First-principles data

When a near-interface Si dangling bond backed by three O, SiO2 on Si(001) (3.1 Å into the amorphous SiO2 from interface 1, total charge 0, reaction: Si• + HF → Si-F + H) is calculated with HSE06 + transition-state theory with a kT/h prefactor (remark: one path at one site in one model; the products have a lower arrangement; not checked against measurements), the log10 k_−1 (k_−1 in s⁻¹, reverse step, ZPE-corrected) at 125 °C is -9.7 and the log10 k_−1 (k_−1 in s⁻¹, reverse step, ZPE-corrected) at 400 °C is -0.2.

We ran DFT (r2SCAN) on interstitial Si in zinc-blende ZnS (F-43m) (remark: the spin is unsure; a lower state may be missing; the guest may have taken a host atom's site) and found that its no. of unpaired e⁻ (charge +4) is 0.0, its no. of unpaired e⁻ (charge +2) is 0.0 and its no. of unpaired e⁻ (charge -2) is 0.0.

We ran PBEsol on HSE06 geometries on a complex of C on the O site and Mg on the Hf site (C_O–Mg_Hf) in hafnium zirconate (Pc, #7) (polar orthorhombic phase, Hf and Zr in alternate (001) planes, charge -1, spin 1/2, on the O site with 2 Hf and 1 Zr at a mean 2.11 Å, about C1 symmetry, nucleus: Zr with 6 O at 2.06 to 2.44 Å and 1 C at 2.31 Å, 2.31 Å from the atom with the most spin) (remark: the isotropic part is numerically unsure by about 3 MHz; the isotropic part lacks core polarization) and found that its ⁹¹Zr isotropic hyperfine coupling constant is -58.5 MHz.

We ran r2SCAN on r2SCAN+rVV10 geometries on a Cl atom (bonded to Mo, and to La of the surface) of intact adsorbed MoO2Cl2 on clean hexagonal La2O3(0001) (adsorbed at a surface density of 0.83 × 10¹⁴ per cm²) and found that its Q_Bader of Cl (ground state) is -0.62 e.